Simulation summary

Formula  Case  Method  Remark  Result
hydroxylated wurtzite ZnO(0001), with 5.6 bridging OH per nm²  In atom (in C2H7InNO; bonded to O and N, and to 2 O of the surface) of the adsorbed product of the step O-In(NMe2)2* + H2O → O-In(NMe2)(OH)* + HNMe2 (earlier: In(NMe2)3 monomer binds at O-H and loses NMe2 as HNMe2), coverage 0.92 per nm²  PBEsol ΔSCF on r2SCAN+rVV10 geometries  not checked against measurements; the slab has an unscreened polarization field; the product may have lower forms  core-level In 3d5/2 binding-energy shift (relative to In bonded to 3 N in gaseous In(NMe2)3) -2.66 eV
OH-terminated bixbyite In2O3(111) with a bridging OH density of 3.4 nm⁻²  surface In atom (bonded to 5 O, and to Cl of the adsorbate; 1.7 Å below the adsorbate-free surface's top heavy atom; one of 2 alike) beside reacted SiMe3Cl (split into C3H9Si (on O) and Cl (on In)), areal coverage of 0.56 per square nanometer  r2SCAN ΔSCF on r2SCAN+rVV10 geometries  its lab check passed, but had no case like this; other products may be lower  indium 3d5/2 core-electron binding energy shift (ΔCEBE) from the same level in the substrate 0.42 eV; In 3d5/2 XPS shift due to initial-state effects, measured from the substrate's own peak 0.39 eV; ΔBE_final(In 3d5/2) vs. substrate peak 0.03 eV